Q: What does hybrid DFT (HSE06) give for the point defect Cr_Si in 4H-SiC (4H polytype, charge -1, spin 3/2, on the quasi-cubic site of Si, about Cs symmetry, nucleus: C with 3 Si at 1.85 to 1.86 Å and 1 Cr at 2.02 Å, 2.02 Å from the atom with the most spin)?
A: The A(¹³C) principal value (smallest in magnitude) is -16.0 MHz, the principal ¹³C hyperfine coupling constant of intermediate magnitude is -17.3 MHz, the principal ¹³C hyperfine coupling constant of largest magnitude is -18.4 MHz and the core contribution to A_iso(¹³C) is 2.40 MHz.